PBEsol run on PuCl3 [P63/m], +3% biaxial strain in the (0001) plane finished: a = 7.506 Å, c lattice constant = 4.049 Å, mass density = 5.890 g cm⁻³, mean distance to the closest neighbouring atom = 2.817 Å, shortest Pu–neighbor distance in the first coordination shell = 2.817 Å, longest Pu bond length in the first coordination shell = 2.961 Å [expt.: unstrained PuCl3 (hexagonal, P63/m): a = 7.394, c = 4.243 Å, density = 5.71 g/cm³ (298 K)]
r2SCAN run on Ba2PdCuAl6 [R-3m] finished: a = 6.631 Å, c lattice constant = 17.93 Å, mass density = 4.425 g cm⁻³, mean distance to the closest neighbouring atom = 2.707 Å
r2SCAN run on GaPt2Ti [P63/mmc, no. 194] finished: a = 4.211 Å, c lattice constant = 8.334 Å, mass density = 13.18 g cm⁻³, mean distance to the closest neighbouring atom = 2.600 Å
r2SCAN run on Al2PAs [P3m1], at 0.5 GPa finished: a = 3.924 Å, c lattice constant = 6.453 Å, mass density = 3.084 g cm⁻³, mean distance to the closest neighbouring atom = 2.391 Å, shortest Al–neighbor distance in the first coordination shell = 2.374 Å, longest Al bond length in the first coordination shell = 2.457 Å
r2SCAN run on Fe2RhAu [C2/m] finished: a = 5.487 Å, cell parameter along the b axis = 5.491 Å, c lattice constant = 3.728 Å, mass density = 12.17 g cm⁻³, mean distance to the closest neighbouring atom = 2.690 Å, average bond length from Rh to its 12 closest atoms = 2.709 Å
r2SCAN run on PbAl2ZrO6 [P-3m1] finished: a = 3.458 Å, c lattice constant = 11.79 Å, mass density = 6.096 g cm⁻³, mean distance to the closest neighbouring atom = 1.928 Å
r2SCAN run on AlGa2P3 [I-4m2, no. 119] finished: a = 3.861 Å, c lattice constant = 16.36 Å, mass density = 3.533 g cm⁻³, mean distance to the closest neighbouring atom = 2.362 Å
r2SCAN run on 2H-zinc sulfide, at a pressure of 2 GPa finished: a = 3.775 Å, c lattice constant = 6.196 Å, mass density = 4.233 g cm⁻³, mean distance to the closest neighbouring atom = 2.315 Å, shortest S–neighbor distance in the first coordination shell = 2.315 Å, longest S bond length in the first coordination shell = 2.318 Å [expt.: ZnS (wurtzite 2H, P63mc) at ambient pressure: density = 4.09 g/cm³ (X-ray density); ZnS (wurtzite, P63mc) at ambient pressure: a = 3.823, c = 6.256 Å]
HSE06 run on spinel cadmium indate finished: a = 9.190 Å, mass density = 6.950 g cm⁻³, mean distance to the closest neighbouring atom = 2.185 Å, shortest Cd–neighbor distance in the first coordination shell = 2.201 Å, longest Cd bond length in the first coordination shell = 2.201 Å [expt.: a = 9.165 Å (spinel), density = 6.92 g/cm³ (spinel, powder)]
r2SCAN run on AlInPAs [R3m, no. 160], at a pressure of 3 GPa finished: a = 4.044 Å, c lattice constant = 19.77 Å, mass density = 4.408 g cm⁻³, mean distance to the closest neighbouring atom = 2.403 Å, shortest P–neighbor distance in the first coordination shell = 2.329 Å, longest P bond length in the first coordination shell = 2.501 Å
r2SCAN run on Hf2SrBa3S8 [C2, no. 5] finished: a = 11.06 Å, cell parameter along the b axis = 7.781 Å, c lattice constant = 9.880 Å, mass density = 4.348 g cm⁻³, mean distance to the closest neighbouring atom = 2.575 Å, ∠(a, c) of the conventional cell = 91.61 °
r2SCAN run on IrMo2Si3 [P4/mmm, no. 123], +3% (110) biaxial strain finished: a = 2.996 Å, c lattice constant = 9.286 Å, mass density = 9.348 g cm⁻³, mean distance to the closest neighbouring atom = 2.557 Å, shortest Ir–neighbor distance in the first coordination shell = 2.585 Å, longest Ir bond length in the first coordination shell = 2.693 Å
r2SCAN run on Ga2GeTe [I-42d, no. 122], +3% (001) biaxial strain finished: a = 6.141 Å, c lattice constant = 11.63 Å, mass density = 5.146 g cm⁻³, mean distance to the closest neighbouring atom = 2.542 Å, shortest Ga–neighbor distance in the first coordination shell = 2.462 Å, longest Ga bond length in the first coordination shell = 2.782 Å
r2SCAN run on Pb2Cs2Cl5Br [Amm2, no. 38] finished: a = 5.745 Å, cell parameter along the b axis = 11.44 Å, c lattice constant = 11.15 Å, mass density = 4.249 g cm⁻³, mean distance to the closest neighbouring atom = 3.013 Å, average bond length from Cl to its 2 closest atoms = 2.865 Å
r2SCAN run on GaZnNi [Amm2, no. 38] finished: a = 4.131 Å, cell parameter along the b axis = 5.159 Å, c lattice constant = 8.306 Å, mass density = 7.272 g cm⁻³, mean distance to the closest neighbouring atom = 2.432 Å
r2SCAN run on Ga3InP3Sb [P3m1, no. 156], +0.8% (11-20) biaxial strain finished: a = 4.064 Å, c lattice constant = 13.48 Å, mass density = 4.672 g cm⁻³, mean distance to the closest neighbouring atom = 2.436 Å, shortest Ga–neighbor distance in the first coordination shell = 2.358 Å, longest Ga bond length in the first coordination shell = 2.673 Å